TM predicts that a neutral V_Ru center in Ru2RhAl3 in P-3m1, no. 164 (36-atom simulation cell) has a density of states within about 0.4 eV of the Fermi level of 0.494 states/eV per atom.
r2SCAN meta-GGA predicts that a Ti_Mo center in MgMo2Si2 in P4/mbm, no. 127 (substituted fraction x = 1/12) has a substitution energy of -0.44 eV.
PET-MAD-S 1.6 (machine-learned potential) predicts that CuIr3In8 in Pm-3m, no. 221 has a shear modulus (Hill average) of 26.66 GPa, a Young's modulus (Hill average) of 73.47 GPa, a highest zone-centre vibration of the computed cell of 175.1 cm⁻¹, an energy of mixing from IrIn2 and CuIn2 in the Fm-3m structure of -7.262 meV/atom, a Poisson's ratio (Hill average) of 0.378 and a longitudinal speed of sound in a polycrystal of 3.670 km/s.
r2SCAN meta-GGA gives Sc3RhNi2Ge3 in Amm2, no. 38 a reflectance at 589 nm of 46.37 %, a refractive index at 589 nm of 3.350, an extinction coefficient at 589 nm of 2.462, a refractive index at 193 nm of 1.662 and an extinction coefficient at 193 nm of 1.977.
When BaCuSeF (P4/nmm) is measured, the band gap is 3.0 eV (298 K, bulk sample, undoped). HISS+SOC predicts that BaCuSeF in P4/nmm, no. 129 has a calculated smallest direct gap of 2.928 eV.
rMS-RPBEl gives a neutral Zr_Zn center in ZrCu2Zn in Fm-3m, no. 225 (32-atom simulation cell) a density of states within about 0.4 eV of the Fermi level of 0.493 states/eV per atom.
DFT (PBEsol) predicts that an In_Ge center in thortveitite-type Sc2Ge2O7 in C2/m, no. 12 (substituted fraction x = 1/6) has a substitution energy of 3.76 eV.
r2SCAN meta-GGA gives FeTaNbO6 in Cm, no. 8 an energy of formation of -2.64 eV/atom.
DFT (PBEsol) gives Co3Cu in R-3m a volume of 10.6 Å³/atom.
DFT-LDA gives a neutral V_P center (site 2 of 2) in GaAl5N4P2 in Cm, no. 8 (vs. pure elements, 24 atoms/cell) (remark: doubtful: it includes the strain energy of another functional's geometry) a defect formation energy of 2.63 eV.
HSEsol predicts that Cu3Ti-type Cu3Sn(001) surface (14.3 Å thick layer) has a work function of 4.63 eV.
Stillinger-Weber (force field) predicts that Cd3Hg2S2Te3(010) surface in Cm, no. 8 (8.8 Å thick layer) has a surface energy of 0.58 J/m2.
HSE06 hybrid DFT gives the (10-10) surface of UCuGa in P63/mmc (4.0 Å film) a density of states within about 0.2 eV of the Fermi level of 0.389 states/eV per atom, a spin polarisation near the Fermi level of 11.42 % and a largest spin moment on one atom of 2.541 μB.
PET-MAD-S 1.6 (machine-learned potential) gives a neutral V_C center (next to 6 Ti) in TaTi3C4 in Pm-3m, no. 221 (vs. pure elements, 32 atoms/cell) a defect formation energy of 0.70 eV.
HSE06 hybrid DFT gives TiRu3P2(010) surface in Pmc2_1, no. 26 (13.6 Å thick layer) (remark: doubtful: it includes the strain energy of another functional's geometry) a surface energy of 2.48 J/m2.
WC predicts that delta-Al3Ni2 in P-3m1, no. 164 has a density of states within about 0.4 eV of the Fermi level of 0.287 states/eV per atom.
DFT (PBEsol) gives MnGaB(100) surface in Cmmm, no. 65 (8.4 Å thick layer) a work function of 4.53 eV.
r2SCAN meta-GGA gives MnPd2In(110) surface in Fm-3m, no. 225 (6.7 Å thick layer) (remark: doubtful) a spin polarisation near the Fermi level of -22.02 %.
DFT-LDA predicts that the (001) surface of ZrTiN2 in I41/amd (6.6 Å film) has a density of states within about 0.2 eV of the Fermi level of 0.455 states/eV per atom.
MACE-MPA-0 (machine-learned potential) gives BiSb2As5Te6 in Pm, no. 6 a shear modulus (Hill average) of 15.49 GPa, a Young's modulus (Hill average) of 40.32 GPa, a highest zone-centre vibration of the computed cell of 181.6 cm⁻¹, an energy of mixing from Bi3As5Te6 and Sb3As5Te6 in the Pm structure of 5.031 meV/atom, a Poisson's ratio (Hill average) of 0.302 and a longitudinal speed of sound in a polycrystal of 2.910 km/s.
PET-OMat-S (machine-learned potential) predicts that PdPt2Si2 in P4/mbm, no. 127 has a bulk modulus of 185 GPa.
r2SCAN meta-GGA predicts that a Sn_Al center in In6AlN7 in R3m, no. 160 (substituted fraction x = 1/4) (remark: doubtful) has a substitution energy of 2.61 eV.
r2SCAN meta-GGA gives Cs2KMoBr3Cl3 in Fmm2, no. 42 a net moment of 0.30 μB/atom.
optB88-vdW predicts that a Sn_Ge center (site 3 of 6) in Ge6Si3C in Cm, no. 8 (substituted fraction x = 1/18) (remark: doubtful: it includes the strain energy of another functional's geometry) has a substitution energy of 0.70 eV.
DFT (PBEsol) predicts that TlTaF6 in R-3, no. 148 has a calculated widest gap near the Fermi level of 4.882 eV and a calculated gap between filled and empty levels of 4.882 eV.
r2SCAN+rVV10 predicts that Mo substituting for Cr in Ti2CrPt9 in P4/mmm (1 in 4) (remark: doubtful) has a net spin moment of the cell of 11.76 μB.
BLYP predicts that a Sb_Hg center in CsLiHgTe2 in I-4m2, no. 119 (substituted fraction x = 1/5) (remark: doubtful: the moment doesn't fit the electron count, so bands are partly filled on this k-mesh) has a net spin moment of the cell of 0.778 μB and a largest spin moment on one atom of 0.255 μB.
r2SCAN+D3(BJ) predicts that W2TiMoS8 in P3m1, no. 156 has a lattice constant a of 3.202 Å and a lattice constant c of 24.56 Å.
r2SCAN meta-GGA predicts that CsMgInAs2(010) surface in C2/m, no. 12 (4.4 Å thick layer) has an ionization energy of 4.13 eV.
DFT-LDA predicts that the (11-20) surface of LaIrAl2 in R3m (10.9 Å film) has a calculated band gap of 0.00 eV.
HSE06 hybrid DFT predicts that a Ti_Ge center in wurtzite-derived MgGeN2 (substituted fraction x = 1/8) has a lattice constant a of 5.527 Å, a lattice constant b of 6.605 Å, a lattice constant c of 5.167 Å, a mean distance from the doped site to its 4 nearest neighbours of 1.904 Å and a change in volume per atom of 0.786 %.
DFT (PBEsol) gives ScPdIn2(001) surface in Cmcm, no. 63 (14.5 Å thick layer) a density of states within about 0.2 eV of the Fermi level of 0.490 states/eV per atom.